Formula; Space group; Case; Functional; Remark; Result
InGaAlP3; Cm; -; PET-OMAD-S+D3(BJ) (machine-learned potential); -; formation energy -0.34 eV per atom
AuHO; Aem2; (100) biaxial strain, ε = -1.6%; PBE+D3(BJ); doubtful; "a-axis length 4.154 Å; cell parameter along the b axis 6.405 Å; strain component in the direction normal to (100) 1.419 %"